Simulation summary

When tetragonal Ca2AsH (space group P4/nmm, no. 129) is calculated with the Wannier-Mott model (on r2SCAN's masses and permittivity), the radius of the exciton by the Wannier-Mott model is 6.3 Å and the binding energy of the exciton by the Wannier-Mott model is 0.150 eV. When CdP4 (space group P21/c) (temperature: 300) is calculated with Boltzmann equation in r2SCAN+rVV10, the mean lattice thermal conductivity in r2SCAN with dispersion forces at 300 K is 1.23 W/(m K), the lattice thermal conductivity in its worst direction at 300 K by the Boltzmann equation in r2SCAN is 0.82 W/(m K), the ratio of the best direction's lattice thermal conductivity to the worst's at 300 K by the Boltzmann equation in r2SCAN is 1.86, the mean width of the phonons, as a share of their frequency, at 300 K by the Boltzmann equation in r2SCAN is 5.2 % and the share of the lattice thermal conductivity that is tunnelling between modes at 300 K by the Boltzmann equation in r2SCAN is 11 %. When rhombohedral BiAuS2 (space group R-3m, no. 166) is calculated with r2SCAN+D4, the density is 6.93 g/cm³. When K2Hf(BO3)2 (space group P-3) is calculated with hybrid DFT (HSE06), the calculated least direct gap is 5.94 eV and the calculated band gap with spin-orbit coupling is 5.94 eV. When cubic UTc3C (110) (space group Pm-3m, no. 221) is calculated with DFT-PBEsol, the surface energy is 2.8 J/m². We ran DFT (r2SCAN) on cubic Na3NbS4 (space group I-43m, no. 217) and found that its density is 2.64 g/cm³, its energy above competing phases is 35 meV/atom and its cohesive energy is 3.97 eV/atom. When cubic cesium tin tribromide is calculated with r2SCAN, of the electrons alone, at long wavelengths, the birefringence is 0.000 and the refractive index is 2.611. We ran DFT (r2SCAN) on tetragonal LaNiNH (space group P4_2/mmc, no. 131) and found that its volume is 13 Å³ per atom. We ran DFT (r2SCAN) on orthorhombic Cs2SnSb2 (space group Ibam, no. 72) and found that its density is 4.34 g/cm³, its energy above competing phases is -16 meV/atom and its cohesive energy is 2.47 eV/atom. When tetragonal magnesium germanium phosphide (space group P-4m2, no. 115) is calculated with G₀W₀@r2SCAN (with r2SCAN's spin-orbit coupling added), the calculated least direct gap by G0W0 with spin-orbit coupling is 1.27 eV and the calculated excess of the least direct gap over the band gap by G0W0 with spin-orbit coupling is 0.01 eV. We ran DFT (r2SCAN) on orthorhombic NaPdAs (space group Cmcm, no. 63) and found that its density is 5.85 g/cm³ and its states at Fermi level is 0.10 per eV per atom. We ran hybrid DFT (HSE06) on tetragonal Sr3LaSbTe3 (space group P4/mmm, no. 123) and found that its calculated band gap is 0.5 eV.